DFT results

Task: estimate the HSE06 result for Se adatom on free-standing monolayer h-BN (remark: the conduction band edge is a weakly bound state; such values missed their lab check).
Answer: transition level below conduction band (+1/0) 5.75 eV and transition level below conduction band (0/-1) 1.94 eV

Task: estimate the HSE06 (relaxed in HSE06) result for fluorine substituting for oxygen in amorphous indium gallium oxide with In:Ga = 1:5 (at the oxygen site with four gallium nearest neighbours at 1.89, 1.93, 2.06 and 2.28 Å prior to defect formation) (remark: a learned potential made the glass; not checked against measurements; one site in one model; includes a lasting rearrangement of the glass).
Answer: transition level below conduction band (+1/-1) -0.77 eV

Q: What does DD-PBE0 give for N on O's site in amorphous In-Ga-Zn oxide (In:Ga:Zn = 3:2:1) (at an O site originally bonded to In at 2.08 Å, In at 2.13 Å, In at 2.27 Å) (remark: a learned potential made the glass; not checked against measurements, and a related check on crystals missed; a single hole may be bound too weakly; one site in one model)?
A: The transition level below conduction band (+1/0) is 0.88 eV, the transition level below conduction band (0/-1) is 1.33 eV, the transition level above valence band (+1/0) is 2.37 eV and the transition level above valence band (0/-1) is 1.91 eV.

Task: estimate the r2SCAN result for one N atom replacing one O atom in a-InGaZnO<sub>4</sub> cooled at a rate of 270 K ps⁻¹ (O site whose first coordination shell was Zn, Zn, In and Ga at 2.00, 2.00, 2.09 and 2.26 Å, respectively) (remark: a learned potential made the glass; not checked against measurements, and a related check on crystals missed; a single hole may be bound too weakly; one site in one model; includes a lasting rearrangement of the glass).
Answer: transition level below conduction band (+1/0) 0.38 eV and transition level above valence band (+1/0) 0.78 eV